DFT results

We ran N12 on Li₃Na₂SbO₅ in Cm and found that its enthalpy of mixing ΔH_mix from the C2/m end members Li₅SbO₅ and Na₅SbO₅ is 58.54 meV per atom.